Computed values

- N1 W1 (Pm-3m), Cu interstitial migration: r2SCAN meta-GGA Bader charge of Cu (at the transition state) -0.40 e, magnetic moment of Cu (at the transition state) 0.0 μB, relaxation volume (at the transition state) 14.5 Å³, shortest Cu-W distance (at the transition state) 2.32 Å, shortest Cu-N distance (at the transition state) 2.88 Å
- CuAu-I GaAlAs2, Ar interstitial (Ar(i)), ordered alloy, chemical potentials referenced to the elemental phases: rev-vdW-DF2 with HSE06 band edges (remark: a lower state may be missing; not checked against measurements) formation energy with Fermi level in mid gap 4.30 eV, most stable charge with Fermi level in mid gap 0.00 e
- InGaZnO4 (P2/m), Si on Ga's site next to interstitial F, Ga and Zn ordered in rows, charge +1, spin 1/2, about C1 symmetry: HSE06 hybrid DFT (remark: a lower, rearranged state exists) net spin on all the F atoms 0.03 electrons, net spin on all the Ga atoms -0.01 electrons, net spin on all the In atoms 0.00 electrons, net spin on all the O atoms 0.97 electrons, net spin on all the Si atoms 0.00 electrons, net spin on all the Zn atoms 0.01 electrons
- SiH(a) → H(a) + Si(a) dissociation step on the Si-terminated (112) facet of tetragonal MoSi2: RPBE//rev-vdW-DF2 (remark: the surface itself rearranges; the saddle is mainly another motion than the bond's breaking) activation barrier from the adsorbed reactant 0.44 eV
- monoclinic Ga2O3, Na replacing Ga (Na(Ga)), 4i site, CN = 6 (O), d_avg = 1.99 Å, each μ equal to that of the pure element: rev-vdW-DF2 with HSE06 band edges (remark: not checked against measurements) formation energy with Fermi level in mid gap 4.17 eV, most stable charge with Fermi level in mid gap -2 e
- Al3 Sc1 (Pm-3m), O atoms dispersed at random in the lattice interstices, concentration of 5.8 per 100 host sites: LDA on PBEsol geometries density of states at the Fermi level 0.35 states/(eV atom)
- gaseous CHCl3: PBE0-D3(BJ) dipole moment 1.05 D, HOMO energy -8.89 eV, calculated HOMO-LUMO gap 7.85 eV, zero-point energy 52.5 kJ/mol, standard entropy at 298 K 296 J/(mol K), harmonic wavenumber of the strongest infrared band 778 cm-1
- gaseous SnMe3(SiMe3), name: trimethyl(trimethylsilyl)tin: binary-encounter-Bethe (BEB) theory on Hartree-Fock orbitals with an ωB97M-V threshold (remark: not checked against measurements) electron-impact ionization rate coefficient (Maxwellian electrons, kT = 2 eV) 7.8e-16 m³/s, electron-impact ionization rate coefficient (Maxwellian electrons, kT = 3 eV) 5.7e-15 m³/s, electron-impact ionization rate coefficient (Maxwellian electrons, kT = 5 eV) 3.5e-14 m³/s, electron-impact ionization rate coefficient (Maxwellian electrons, kT = 10 eV) 1.8e-13 m³/s
- otherwise hydrogen-terminated Si(001) 2x1 surface with non-rebonded SB-type steps, reaction PH2* + H* → PH* + H2(g) (elimination from an adsorbed fragment; the group's H leaves with the other site's H, and its P atom bonds to that site) at two neighbouring atoms of a step's edge (Si-PH2 and Si-H), 4.73 nm² simulation cell: r²SCAN+rVV10 length of the new P-Si bond in the product 2.36 Å
- amorphous HfO2 surface with an OH density of 6.7 nm⁻², tetrakis(tert-butoxo)hafnium adsorbed on a full inhibitor layer of (dimethylamino)trimethylsilane (bound by SiMe3(NMe2) + H* → SiC3H9* + C2H7N; 2.5 per nm²), 1.19 nm² periodic slab model: transition-state theory on r²SCAN+rVV10 (remark: not checked against measurements; crowded by its periodic images; one patch of a glass that a learned potential made; with estimated vibrations) Arrhenius activation energy of molecular desorption (250 °C) 0.86 eV, log10 of the prefactor of molecular desorption in s⁻¹ (250 °C) 20.8, log10 of the rate constant of molecular desorption in s⁻¹ (150 °C) 10.5, log10 of the rate constant of molecular desorption in s⁻¹ (250 °C) 12.5
- extra Co atom in porous organosilicate dielectric (SiCOH) with 2 CH3 : 3 Si, defect charge +1, ensemble average over cells: r2SCAN meta-GGA (remark: not checked against measurements; the glass is a bond-switching model; a saddle is unconfirmed; a lower path may be missing) barrier to migrate 10 Å from its lowest site 0.86 eV
- the aqueous reaction HF + SiH(OH)3 → SiF(OH)3 + H2, undissociated molecules at 1 mol/L in pure water, no explicit solvent: r²SCAN-D4/SMD//B3LYP-D4 (remark: checked against only a few measurements; the continuum hydrates HF too weakly) Gibbs energy of reaction at 25 °C -131.7 kJ/mol
- gas-phase dissociative electron attachment e⁻ + TiCpF2 → TiF2⁻ + Cp: B2GP-PLYP-D3(BJ)//ωB97X-D3(BJ) (remark: not checked against measurements) thermochemical threshold energy at 0 K 3.22 eV
- gaseous SeBr⁺, triplet, cation of: selenium monobromide: B2GP-PLYP-D3(BJ)//ωB97X-D3(BJ) (remark: the singlet is spin-contaminated, so the true gap is probably about twice this) electronic energy of the singlet relative to the triplet 0.32 eV
- polar orthorhombic (Pca21) ZrO2 with Ba on 3.12% of the cation sites and compensating vacancies on 1.56% of the O sites, (001) film with εxx = εyy = +2% in the film plane, one quasirandom Zr31BaO63 supercell, monodomain, index 1 for the long axis, index 3 for the polarization direction relative to fluorite: DFT (PBEsol) (remark: not checked against measurements) elastic constant C11 233 GPa, elastic constant C22 316 GPa, elastic constant C33 314 GPa, elastic constant C23 98 GPa, elastic constant C13 69 GPa, elastic constant C12 68 GPa
- wurtzite AlN (0001) slab model (space group P63mc, 3 cation layers, no substrate), 2×2 cell, with 1 × (N³⁻ added on the positive face and N³⁻ taken off on the negative face) per 33 Å² cell: r²SCAN+rVV10 (remark: not checked against measurements) effective coordination number in cation layer 1 (counted from the polarization's positive face) 3.7, effective coordination number in cation layer 2 (counted from the polarization's positive face) 3.9, effective coordination number in cation layer 3 (counted from the polarization's positive face) 3.1
- the gas-phase oxidative addition Ni(CO)3 + SiH2Cl2 → Ni(SiH2Cl)Cl(CO)3: ωB97X-D3(BJ) Hirshfeld charge on the Ni in the first reactant -0.04 e, Si-Cl distance (reacting bond in the second reactant) 2.04 Å, Si-Cl Mayer bond order (reacting bond in the second reactant) 1.18, Hirshfeld charge on the Si in the second reactant 0.35 e
- reaction CrF5(g) + e⁻ → CrF4(g) + F⁻(g): B2GP-PLYP-D3(BJ)//ωB97X-D3(BJ) (remark: not checked against measurements) thermochemical threshold energy at 0 K -1.79 eV
- oxygen interstitial (O_i) in a-In-Ga-Zn-O with In:Ga:Zn = 5:1:6, where, in charge state 0, a peroxide bond joins an O lying 2.04 Å from Zn and 2.22 Å from In to an O lying 2.36, 2.44 and 2.47 Å from three In atoms: HSE06 (relaxed in HSE06) (remark: a learned potential made the glass; not checked against measurements, and a related check on crystals missed; one site in one model; includes a lasting rearrangement of the glass) transition level below conduction band (0/-1) 0.33 eV, transition level below conduction band (-1/-2) 1.28 eV, transition level above valence band (0/-2) 1.48 eV, transition level above valence band (0/-1) 1.95 eV, transition level above valence band (-1/-2) 1.00 eV
- aqueous-phase reaction of HF2⁻ with Si(OH)3-SiH3 (Si cluster model) that breaks the Si-Si bond, associative pathway, 4 additional explicit waters, etchant concentration 1 mol/L: LC-ωPBE-D3(BJ)/SMD//B3LYP-D4 (remark: this method missed its lab check; the change with temperature is unreliable) log10 of the Eyring rate per bond in s⁻¹ (80 °C, 1 mol/L of etchant) 0.7
- single Ni atom on freestanding pristine monolayer PtS2 in the 1T phase: RPBE on r²SCAN+rVV10 geometries (remark: the same calculation in r2SCAN+rVV10 missed its lab check) binding energy (at its deepest site, against the free atom, positive if bound) 2.44 eV
- gas-phase dissociative ionization e⁻ + AlMe2Br → AlMe2⁺ + Br + 2 e⁻: CCSD(T)//ωB97X-D3(BJ) (remark: not checked against measurements) thermochemical threshold energy at 0 K 10.74 eV
- Mg-doped monoclinic HfO2 (P21/c) with Mg on 3.12% of cation sites and charge-compensating vacancies on 1.56% of O sites, in-plane lattice fixed to the polar phase's (111) plane at -3% biaxial strain, most stable orientation of this phase, one Hf31MgO63 special quasirandom structure: DFT (PBEsol) (remark: not checked against measurements; the monoclinic phase is strongly distorted) energy relative to the polar Pca21 film -20.2 meV per formula unit
- the reaction CH3CCH* → CH3C* + CH* on Si-terminated C54-TiSi2(111): RPBE//rev-vdW-DF2 activation barrier from the adsorbed reactant 1.45 eV, energy of the transition state relative to the gas-phase reactant -0.09 eV